Computed values

formula; system; functional; remark; result
transition state in the aqueous cleavage of the Ge-H bond of GeH(GeH3)2-H (a cluster model of germanium) by water (helped by H3PO4); "3 further explicit waters, etchant at 1 mol/L, direct path with no adduct; at this point: Ge-O forms, Ge-H breaks and 3 H transfers"; ωB97M-V/SMD//B3LYP-D4; -; "Ge-H Wiberg bond order (bond to the leaving group) 0.40; IAO partial charge of the central Ge 0.34 e; IAO atomic charge on the departing H atom -0.16 e; Ge-O Wiberg bond order (forming bond) 0.23"
second transition state in the aqueous oxidation of the Ge-H bond of Ge(SiH3)2F-H (a cluster model of SiGe) by peracetic acid; "3 further explicit waters, etchant at 1 mol/L, multistep oxidation; at this point: Ge-O forms, H-O forms, Ge-H breaks and O-O breaks"; ωB97M-V/SMD//B3LYP-D4; probably too high, as this functional overestimates saddles with a long O-O bond; "Ge-H Wiberg bond order (bond to the leaving group) 0.66; IAO partial charge of the central Ge 0.56 e; IAO atomic charge on the departing H atom 0.01 e; Ge-O Wiberg bond order (forming bond) 0.11"
first intermediate in the aqueous cleavage of the Ge-H bond of Ge(SiH3)(OH)2-H (a cluster model of SiGe) by F⁻; "3 further explicit waters, etchant at 1 mol/L, associative path; at this point: adduct"; ωB97M-V/SMD//B3LYP-D4; -; "Ge-H Wiberg bond order (bond to the leaving group) 0.90; IAO partial charge of the central Ge 1.03 e; IAO atomic charge on the departing H atom -0.13 e; Ge-F WBO (newly formed bond) 0.27"
second transition state in the aqueous cleavage of the Ge-H bond of Ge(GeH3)(OH)2-H (a cluster model of germanium) by F⁻; "3 further explicit waters, etchant at 1 mol/L, associative path; at this point: Ge-H breaks"; ωB97M-V/SMD//B3LYP-D4; -; "Ge-H Wiberg bond order (bond to the leaving group) 0.06; IAO partial charge of the central Ge 1.37 e; IAO atomic charge on the departing H atom -0.48 e"
transition state in the aqueous oxidation of the Ge-H bond of Ge(SiH3)(OH)2-H (a cluster model of SiGe) by HO2⁻; "3 further explicit waters, etchant at 1 mol/L, one-step oxidation; at this point: Ge-O forms, H-O forms, Ge-H breaks and O-O breaks"; ωB97M-V/SMD//B3LYP-D4; probably too high, as this functional overestimates saddles with a long O-O bond; "Ge-H Wiberg bond order (bond to the leaving group) 0.59; IAO partial charge of the central Ge 1.11 e; IAO atomic charge on the departing H atom -0.08 e; Ge-O Wiberg bond order (forming bond) 0.44"
GeH(GeH3)2-H(aq); reactant state, dash marks the bond to be attacked; ωB97M-V/SMD//B3LYP-D4; -; "Ge-H Wiberg bond order (bond to the leaving group) 0.97; IAO partial charge of the central Ge 0.15 e; IAO atomic charge on the departing H atom -0.08 e; HOMO eigenvalue -9.348 eV; lowest unoccupied molecular orbital (LUMO) energy (state may be diffuse) 1.337 eV"
intermediate in the aqueous oxidation of the Ge-H bond of Ge(GeH3)(OH)2-H (a cluster model of germanium) by HO2⁻; "3 further explicit waters, etchant at 1 mol/L, multistep oxidation; at this point: adduct"; ωB97M-V/SMD//B3LYP-D4; -; "Ge-H Wiberg bond order (bond to the leaving group) 0.87; IAO partial charge of the central Ge 1.04 e; IAO atomic charge on the departing H atom -0.14 e"
first transition state in the aqueous oxidation of the Ge-H bond of Ge(OH)3-H by H2O2; "3 further explicit waters, etchant at 1 mol/L, multistep oxidation; at this point: Ge-O forms and 2 H transfers"; ωB97M-V/SMD//B3LYP-D4; -; "Ge-H Wiberg bond order (bond to the leaving group) 0.84; IAO partial charge of the central Ge 1.46 e; IAO atomic charge on the departing H atom -0.14 e; Ge-O Wiberg bond order (forming bond) 0.38"